amorphous HfO2 with 6.7 OH per nm², reaction Hf(NEtMe)4 → HfC12H32N4(H)* (in which the surface's O-H bond parts, with what it took from the surface in brackets; Hf(NEtMe)4 = tetrakis(ethylmethylamido)hafnium) at a full inhibitor layer of bis(dimethylamino)dimethylsilane (bound by SiMe2(NMe2)2 + H* → SiC4H12N* + C2H7N; 1.7 per nm²), less one molecule per cell,, 1.19 nm² cell, gas at 10 Pa by transition-state theory on HSE06-D3(BJ)//r2SCAN+rVV10 (remark: not checked against measurements; crowded by its periodic images; one patch of a glass that a learned potential made; with estimated vibrations) → log10[k(250 °C)/s⁻¹] for the adsorbed precursor state reacting 8.9
gas-phase reaction Ti(SiH3)(NMe2)3 → Ti(SiH3)(NMe2)2 + NMe2 by a collision-limit estimate on ωB97M-V//PBE0-D3(BJ) (remark: not checked against measurements; unsure, as CCSD(T) disagrees) → upper-bound log10 k(p→∞) at 200 °C, with k in s⁻¹ -16.1, upper-bound log10 k(p→∞) at 300 °C, with k in s⁻¹ -9.7, upper-bound log10 k(p→∞) at 400 °C, with k in s⁻¹ -5.1
the reaction cyclo[C(CHCH3)CHCHCHCH]* → cyclo[C(CHCH2)CHCHCHCH]* + H* on Mo(110) by RPBE//rev-vdW-DF2 (remark: not checked against measurements) → reaction energy at infinite separation of the adsorbed species -0.67 eV
Mo-site P in the (112)[1-10] symmetric tilt GB of MoSi2 (C11b), areal solute density 1.22 atoms/nm² by r2SCAN + Landauer transport (remark: this method missed its lab check on pure metals' clean boundaries; may not be converged; sensitive to the cell, as the crystal has few channels) → excess specific resistance relative to the clean boundary 8.4 fΩ m², Sharvin-corrected specific resistance 23.3 fΩ m², ⟨R⟩, average electron reflection probability 75.1 %, G/A (Landauer) 0.03229 ×10¹⁵ S/m²